## Cl6 Li1 Na2 Pu1 (#146)
r²SCAN+rVV10 results
formation energy from the elements: -2.24 eV/atom

## Ag1 Al7 (#69)
DFT-r2SCAN results
formation energy from the elements: 0.03 eV/atom

## MgAl2Si6O16 (P1)
DFT-r2SCAN results
formation energy from the elements: -3.03 eV/atom

## As2 Ga1 Ni8 (#71)
DFT-r2SCAN results
formation energy from the elements: -0.21 eV/atom

## Y5 Zr1 (#65)
DFT-r2SCAN results
formation energy from the elements: 0.12 eV/atom

## Pd2Ag3Au6 (C2/m)
DFT-r2SCAN results
formation energy from the elements: -0.10 eV/atom

## C11H13NO3S (#2)
r²SCAN+rVV10 results
formation energy from the elements: -0.23 eV/atom

## B3 H12 U1 (#226)
DFT-r2SCAN results
formation energy from the elements: -0.26 eV/atom